Crystal & Symmetry & Case & Method & Remark & E$_{vac}$ − E$_{CBM}$ [eV] \\
\hline
rutile GeO$_{2}$ & - & (100)-oriented surface, 11.0 Å thick film & DFT (LDA) & - & 6.50 \\
magnesium telluride MgTe & - & (11$\bar{2}$0) slab, approximately 9 Å thick, with S on the outermost Te sites & PW91 & - & 3.22 \\
scandium yttrium nitride ScYN$_{2}$ & - & (11$\bar{2}$0) slab, ca. 8 Å thick & DFT-PBEsol & - & 1.83 \\
GaAlNAs & #160 & (11$\bar{2}$0)-oriented surface, 3.5 Å thick film & DFT (LDA) & - & 3.52 \\
indium gallium aluminum arsenide In$_{2}$Ga$_{2}$AlAs$_{5}$ & #8 & (010)-oriented surface, 4.1 Å thick film & SCAN & - & 3.66 \\
BiSbSeTe$_{2}$ & #160 & 2D form, 2-layer slab & r2SCAN+D3(BJ) & doubtful & 4.57 \\
ZrGeO$_{4}$ & #119 & (100)-oriented surface, 7.6 Å thick film & DFT-PBE & - & 3.78 \\
lead cadmium sulfide PbCd$_{4}$S$_{5}$ & #12 & (010)-oriented surface, 3.9 Å thick film & WC & - & 3.53 \\
hafnium sulfide HfS$_{3}$ & - & 2D form & hybrid DFT (HSE06) & - & 4.55 \\
In$_{5}$PAs$_{4}$ & #160 & (11$\bar{2}$0)-oriented surface, 8.6 Å thick film & DFT-PBEsol & - & 4.06 \\
magnesium mercury zinc telluride Mg$_{2}$Hg$_{2}$ZnTe$_{5}$ & #8 & (010)-oriented surface, 9.0 Å thick film & DFT (r2SCAN) & - & 3.74 \\
rhombohedral BiAlO3 & R3c & (11-20) surface, 5.4 Å film & DFT-PBEsol & - & 2.10 \\
bismuth sulfide Bi$_{2}$S$_{3}$ & #166 & 2D form, 2-layer slab & DFT-PBEsol & - & 5.42 \\
GaAlPSb & #156 & (11$\bar{2}$0)-oriented surface, 6.1 Å thick film & DFT (r2SCAN) & - & 4.63 \\
aluminum tantalum oxide AlTaO$_{4}$ & #119 & (100)-oriented surface, 5.7 Å thick film & DFT (LDA) & - & 4.55 \\
α-CsCl & #221 & (110)-oriented surface, 8.6 Å thick film & WC & - & 0.93 \\
In$_{3}$P$_{2}$Sb & #119 & (100)-oriented surface, 6.5 Å thick film & DFT-PBEsol & - & 4.63 \\
BaSb$_{2}$O$_{6}$ & #162 & (11$\bar{2}$0)-oriented surface, 10.8 Å thick film & DFT (r2SCAN) & - & 4.36 \\
SnBaF6 & R-3, #148 & (11-20) surface plane, 11.4 Å film & DFT-PBE & - & 4.13 \\
lead fluoride PbF$_{2}$ & #92 & (001)-oriented surface, 6.0 Å thick film & optB86b-vdW & - & 2.04 \\
zinc-blende MgSe & #216 & (110)-oriented surface, 8.4 Å thick film & PBE+D3(BJ) & - & 3.49 \\
Zn$_{2}$SSe & #156 & (11$\bar{2}$0)-oriented surface, 5.9 Å thick film & DFT-PBE & - & 3.62 \\
rock-salt RbBr & #225 & (110)-oriented surface, 14.9 Å thick film & PBE0@PBE & - & 1.11 \\
scandium selenide Sc$_{2}$Se$_{3}$ & #62 & (010)-oriented surface, 7.6 Å thick film & DFT-PBE & - & 4.60 \\